DFT results

SrFe₂O₆ in P6₃/mcm / PBEsol (remark: not the ground state) / magnetic moment: 0.67 Bohr magnetons per atom
Pd3Te8 in R-3, at 2 GPa / r2SCAN / average DOS within approximately ±0.4 eV of the Fermi level: 0.494 states/eV per atom
La2Bi2O4I3Br in I4mm / DSH / calculated band gap E_g: 3.18 eV
HfTiFe₃As₂ in R3m / HSE06 / strong-absorption edge at α = 10 × 10⁴ cm⁻¹: 2.118 eV / spectral reflectance at 589 nm: 48.65 % / refractive index at a wavelength of 193 nm: 1.769
Ir₄Au₅Ni in P4/mmm / SevenNet-0 (machine-learned potential) / bulk modulus B: 198 GPa
Rb₂NaCoH₆ in P3̄m1 / r2SCAN / median energy of optical transitions: 6.837 eV
SrVF₆ in R3̄m / GAM / max. atomic spin moment m_s: 1.049 μB
Ba₃SrAu₂O in C2/m / PBEsol (remark: doubtful: it relaxed to a cell whose proportions differ from the given one's by over 8%) / average DOS within approximately ±0.2 eV of the Fermi level: 0.745 states/eV per atom
TiSeS₄ in P2/m, -1.2% equibiaxial strain in (100) / HSE06+D3 / volume per atom: 20.0 Å³ per atom
C₃H₅Br₅NNb in Pna2₁ / HSE06+D3(BJ) (remark: doubtful) / hole eff. mass (directional harmonic avg.): 4.306 mₑ
FeNi7B4 in Cmm2 / PBEsol / softest optical mode frequency at q = 0 (negative if unstable): 128.8 cm^-1
Mg3Cu4Al in I4/mmm / PET-MAD-S 1.6 (machine-learned potential) / bulk modulus B: 85 GPa